DFT results

Crystal  Case  Theory  Remark  Isotropic hyperfine constant a(²⁹Si) [MHz]  Anisotropic HF interaction constant b for ²⁹Si (defined by A∥ = a + 2b) [MHz]
silicon  magnesium substitutional (Mg_Si), charge -1, spin 1/2, about C3v symmetry, nucleus: Si with 4 Si at 2.35 to 2.36 Å, 5.77 Å from the atom with the most spin, mean of 3 alike  DFT-HSE06  the isotropic part lacks core polarization  -8.90  -2.12